Computed values

Crystal; Symmetry; Functional; Density of electronic states g(E) within roughly 0.2 eV on either side of the Fermi level [states/eV per atom]; avg. Fermi velocity vF [10⁵ m/s]
trigonal TiS2; P-3m1, trigonal; WC; 0.192; 3.462